Simulation summary

crystal; space group; case; functional; E_surf [J/m2]
cerium ruthenium silicide (CeRu2Si2); #139; (100) facet, d_slab = 8.3 Å; PET-OMat-S (machine-learned potential); 1.97
ordered In0.5Ga0.5N(11-20); #160; d_slab = 6.8 Å; DFT-PBE; 1.23